{"formula": "trigonal Sc6NiTe2", "sg": "P31m", "case": "Se replacing Te (SeTe), site fraction 1/6", "xc": "PBEsol", "substitutional energy [eV]": -0.48}
{"formula": "monoclinic TaNbO5", "sg": "P21/m", "case": "F replacing O (FO) (next to 1 Nb and 1 Ta), site fraction 1/20", "xc": "PBE", "substitutional energy [eV]": 0.23}
{"formula": "eta2-AlCu", "case": "Au replacing Cu (AuCu) (site 3 of 3), site fraction 1/15", "xc": "LDA", "substitutional energy [eV]": -0.10}
{"formula": "CuPt-type In0.5Al0.5P", "case": "Ge replacing P (GeP) (next to 3 Al and 1 In), site fraction 1/14", "xc": "optB86b-vdW", "remark": "doubtful: it includes the strain energy of another functional's geometry", "substitutional energy [eV]": 1.89}
{"formula": "cubic ordered Ge0.125Sn0.875", "sg": "P-43m", "case": "In replacing Ge (InGe), site fraction 1/4", "xc": "PBE", "remark": "doubtful", "substitutional energy [eV]": -0.13}
{"formula": "hexagonal TaWS4", "sg": "P-6m2", "case": "Bi replacing Ta (BiTa), site fraction 1/4", "xc": "r2SCAN", "remark": "doubtful: it includes the strain energy of another functional's geometry", "substitutional energy [eV]": 5.57}
{"formula": "monoclinic ordered Ge1.5Si1.5N4", "sg": "C2", "case": "Al replacing Si (AlSi) (site 2 of 2), site fraction 1/6", "xc": "PBE", "substitutional energy [eV]": 0.75}
{"formula": "trigonal SnPt3S2Se6", "sg": "P3m1", "case": "As replacing Se (AsSe) (site 6 of 6), site fraction 1/24", "xc": "PBE+D3(BJ)", "substitutional energy [eV]": 0.32}
{"formula": "tetragonal In2GaP3", "sg": "I-4m2", "case": "Ge replacing Ga (GeGa), at a (001) biaxial strain of -1% (ordered structure's axes), site fraction 1/5", "xc": "r2SCAN", "remark": "doubtful: it includes the strain energy of another functional's geometry", "substitutional energy [eV]": 1.87}
{"formula": "SnGe3Se8", "sg": "P-4", "case": "Bi substituting for Ge (site 1 of 2), 1 in 6", "xc": "PBEsol", "substitutional energy [eV]": 1.02}
{"formula": "trigonal Zr3Cu4Si2", "sg": "P31m", "case": "In replacing Si (InSi), site fraction 1/6", "xc": "PBE", "substitutional energy [eV]": 2.00}
{"formula": "rhombohedral C", "sg": "R-3m", "case": "substitutional B (BC), +0.5% biaxial strain in the (111) plane, 1/32 doping", "xc": "SevenNet-0 (machine-learned potential)", "substitutional energy [eV]": 0.91}
{"formula": "BP", "sg": "I-4m2", "case": "Si substituting for B, under +1.5% of biaxial strain in the (001) plane, 1 in 16", "xc": "PBE", "substitutional energy [eV]": 2.10}
{"formula": "NbWO4", "sg": "P-6m2", "case": "Sb substituting for W, under +1.5% of biaxial strain in the (0001) plane, 1 in 4", "xc": "r2SCAN", "remark": "doubtful: it includes the strain energy of another functional's geometry", "substitutional energy [eV]": 5.97}
{"formula": "AuInTe2", "sg": "P3m1", "case": "Zr substituting for In, 1 in 9", "xc": "vdW-DF2", "remark": "doubtful: it includes the strain energy of another functional's geometry", "substitutional energy [eV]": -0.55}
{"formula": "tetragonal RuCuAl2", "sg": "P4/mmm", "case": "Cd replacing Al (CdAl), site fraction 1/16", "xc": "LDA", "remark": "doubtful: it includes the strain energy of another functional's geometry", "substitutional energy [eV]": 1.61}
{"formula": "cubic VCoSi", "sg": "F-43m", "case": "Ge replacing Si (Ge_{Si}), site fraction 1/8", "xc": "LDA", "remark": "doubtful: it includes the strain energy of another functional's geometry", "substitutional energy [eV]": 0.47}
{"formula": "trigonal TaWMo3P5", "sg": "P3m1", "case": "B replacing P (BP) (site 4 of 5), site fraction 1/20", "xc": "LDA", "substitutional energy [eV]": 1.29}
{"formula": "wurtzite LiF", "sg": "P63mc", "case": "S replacing F (SF), site fraction 1/18", "xc": "PBEsol", "substitutional energy [eV]": 6.49}
{"formula": "monoclinic ordered W0.5Mo0.5Te2", "sg": "P21/m", "case": "Se replacing Te (SeTe) (site 3 of 4), site fraction 1/16", "xc": "SevenNet-l3i5 (machine-learned potential)", "remark": "doubtful: it includes the strain energy of another functional's geometry", "substitutional energy [eV]": -0.62}
{"formula": "rhombohedral Zr4WC5", "sg": "R-3m", "case": "Ta replacing Zr (TaZr) (site 1 of 2), site fraction 1/16", "xc": "PET-OMat-S (machine-learned potential)", "substitutional energy [eV]": 0.48}
{"formula": "cubic MnFeAuAl", "sg": "F-43m", "case": "Cu replacing Au (CuAu), site fraction 1/8", "xc": "PBEsol", "substitutional energy [eV]": 0.22}
{"formula": "orthorhombic ordered Sn0.5Ge0.5Se", "sg": "Pmn21", "case": "Te replacing Se (TeSe) (next to 3 Sn), site fraction 1/16", "xc": "PET-OMat-S (machine-learned potential)", "remark": "doubtful: it includes the strain energy of another functional's geometry", "substitutional energy [eV]": 0.48}
{"formula": "M'-YTaO4", "sg": "P2/c", "case": "F replacing O (FO) (4-fold site), site fraction 1/16", "xc": "SevenNet-0 (machine-learned potential)", "substitutional energy [eV]": 1.13}
{"formula": "orthorhombic ordered K0.75Li0.25Ge", "sg": "Pnma", "case": "Sr replacing K (SrK) (16-fold site), site fraction 1/12", "xc": "PBEsol", "substitutional energy [eV]": 0.12}
{"formula": "monoclinic ordered Sc0.6In0.4N", "sg": "C2/m", "case": "C replacing N (CN) (site 1 of 3), site fraction 1/15", "xc": "LAK", "remark": "doubtful: it includes the strain energy of another functional's geometry", "substitutional energy [eV]": 4.00}
{"formula": "ScIn4GaN6", "sg": "P3m1", "case": "Ge substituting for In (site 2 of 4), 1 in 12", "xc": "PBE", "remark": "doubtful: it includes the strain energy of another functional's geometry", "substitutional energy [eV]": -0.06}
{"formula": "monoclinic TiAu4", "sg": "C2/m", "case": "Ag replacing Au (AgAu), site fraction 1/24", "xc": "PBE", "remark": "doubtful: it includes the strain energy of another functional's geometry", "substitutional energy [eV]": 0.23}
{"formula": "trigonal Pd3Ni3GeSi2", "sg": "P3", "case": "Zn replacing Si (ZnSi) (next to 3 Ni and 6 Pd), site fraction 1/6", "xc": "PET-MAD-S 1.6 (machine-learned potential)", "substitutional energy [eV]": 0.71}
{"formula": "orthorhombic GaAl5As6", "sg": "Pmm2", "case": "C replacing As (CAs) (site 1 of 4), site fraction 1/12", "xc": "r2SCAN", "substitutional energy [eV]": 2.49}
{"formula": "beta-Si3N4", "case": "B replacing Si (BSi), site fraction 1/12", "xc": "PBE", "substitutional energy [eV]": 2.61}
{"formula": "rhombohedral Hf2Zr2C3N", "sg": "R-3m", "case": "Bi replacing Hf (BiHf), site fraction 1/8", "xc": "SevenNet-0 (machine-learned potential)", "substitutional energy [eV]": 6.01}